DFT results

Al6As4S3 in #36, arsenic-site germanium by the study of a defect in DD-RSH-CAM (with r2SCAN+rVV10's lattice and size correction) → EC − ED (DD-RSH-CAM) 3.18 eV, defect acceptor level above the VBM (DD-RSH-CAM) 0.81 eV, DD-RSH-CAM depth of the defect's deepest level from the nearer band edge 0.81 eV
Hf4C3O in #221 by PBEsol → shear modulus G 189 GPa, Young's modulus of elasticity 453 GPa
VCd20Li3Se24 in #146 by r2SCAN+rVV10 → incompressibility 44 GPa
GaZn2MgLiO5 in #4 by r2SCAN → theoretical bandgap energy 2.69 eV
NaY5W12O32 in P2/m by r2SCAN → magnetic moment 0.00 μB/atom
CuSeO4 in #2 by r2SCAN+U+rVV10 → density 4.24 g/cc, energy relative to competing phases 34 meV per atom
Ti9Si12Se2S in #119 by r2SCAN → magnetic moment 0.00 μB/atom
PbHf3B in #221 by r2SCAN → magnetic moment 0.00 μB/atom
BAsO3 in #147 by r2SCAN+rVV10 → enthalpy of formation -1.84 eV per atom
ZrSc4N4(10-2) surface in #12 by r2SCAN → E_vac − EF 2.62 eV
Sc2CF in I41/amd by r2SCAN → theoretical bandgap energy 0.00 eV
Sn8AlPt12Sb3Te12 in #1 by r2SCAN+rVV10 → density 10.46 g/cc, energy relative to competing phases 17 meV per atom, crystal binding energy relative to isolated atoms 4.53 eV per atom, Fermi-level density of states 0.21 per eV per atom
RaCa2La9Cu6N12 in Amm2 by r2SCAN → theoretical bandgap energy 0.00 eV
Ga2Ni7O10(12-1) surface in #2 by r2SCAN → specific surface energy 1.11 J/m²
Y7GeSi8O27N in #1 by PBE0 → cell volume per atom 12.5 Å³/atom
WScBaNaO6(311) surface in #216 by r2SCAN (remark: perhaps lowered by a distortion) → specific surface energy 1.29 J/m²
Lu2N in #187 by r2SCAN → enthalpy of formation -1.34 eV per atom
Cu2WMoO8 in P-1 by PBEsol → largest site-resolved magnetic moment 0.52 μB, magnetization 0.00 T, lowest energy among non-FM spin configurations, referenced to FM -61 meV per magnetic atom
Ag3Mg2AsO6 in C2/m by r2SCAN → shear modulus G 47 GPa, Young's modulus of elasticity 126 GPa
Sc2TeI4 in #12 by r2SCAN+rVV10 → enthalpy of formation -1.39 eV per atom
VTi35Hf11Si in #6 by r2SCAN → cell volume per atom 18.3 Å³/atom
PtPrSb(10-12) surface in #186 by r2SCAN → specific surface energy 0.89 J/m²
Pd4Ni9SiTe25 in #143 by r2SCAN → theoretical bandgap energy 0.00 eV
MgB2N2 in #166 by r2SCAN → cell volume per atom 7.2 Å³/atom